Computed values

tetragonal ZrO$_2$(100) surface, 9.0 Å thick by HSE06@PBE → IP 6.29 eV
3C-SiC(110) surface, 15.5 Å thick hydrogen-passivated film by PBEsol → IP 5.04 eV
ordered Sb$_2$Se$_{0.5}$Te$_{2.5}$(010) surface (space group C2/m, monoclinic), 8.5 Å thick by PBE+D3(BJ) → IP 4.53 eV
monoclinic Cd4SSeTe2(010) slab (space group No. 8), film thickness 4.4 Å by PBEsol → IP 5.61 eV
Ga2SeS, sheet by PBE → IP 6.02 eV
CaCdI$_4$ (space group P2/m, monoclinic), 2D sheet, 4 monolayers by PBE+D3(BJ) → IP 6.45 eV
Cs$_2$O(11$\bar{2}$0) surface (space group R$\bar{3}$m, rhombohedral), 4.3 Å thick by PBE → IP 2.10 eV
zinc-blende BN(110) surface, 3.8 Å thick by r2SCAN → IP 6.45 eV